formula & case & theory & remark & result \\
\hline
bare β-Si3N4(0001) & N atom (in C11H22HfN3; bonded to 2 C and Hf) of reacted HfCp(NMe2)3 (split into C11H22HfN3 (on N and Si) and H (on N)), coverage 0.67 per nm² & PBEsol ΔSCF on r2SCAN+rVV10 geometries & its lab check passed, but had no case like this; the surface is metastable, as it has a lower form; other products may be lower & E$_{B}$(N 1s) (adsorbate-free surface E$_{vac}$ = 0, calibrated to one experimental line) 404.11 eV; ΔE$_{B}$(N 1s) relative to the substrate line 1.30 eV \\
α-cristobalite SiO2(101) with 4.9 single silanols per nm² & N atom (in C12H31GaN3; bonded to 2 C and Ga) of reacted Ga(NEt2)3 (turned into C12H31GaN3 (with H from the slab, on O)), coverage 0.61 per nm² & r2SCAN ΔSCF on r2SCAN+rVV10 geometries & its lab check passed, but had no case like this; other products may be lower & E$_{B}$(N 1s) (adsorbate-free surface E$_{vac}$ = 0, calibrated to one experimental line) 403.09 eV \\
OH-terminated m-ZrO$_{2}$(001) (7.5 bridging OH nm⁻²) & N atom (in C9H17N2Zr; bonded to 2 C and Zr) of the adsorbed product of the step O-H* + ZrCp(NMe2)3 → O-Zr(C5H5)(NMe2)2* + HNMe2, areal coverage of 0.93 per square nanometer & PBEsol ΔSCF on r2SCAN+rVV10 geometries & its lab check passed, but had no case like this; the product may have lower forms & E$_{B}$(N 1s) (adsorbate-free surface E$_{vac}$ = 0, calibrated to one experimental line) 402.44 eV \\
Ge(100)-(2×1), with one Cl on each dimer atom & N atom (in C8H24HfN4; bonded to 2 C and Hf; one of 3 alike) of reacted Hf(NMe2)4 (turned into C8H24ClHfN4 (with Cl from the slab, on Ge)), coverage 0.78 per nm² & PBEsol ΔSCF on r2SCAN+rVV10 geometries & its lab check passed, but had no case like this; other products may be lower & E$_{B}$(N 1s) (adsorbate-free surface E$_{vac}$ = 0, calibrated to one experimental line) 402.93 eV \\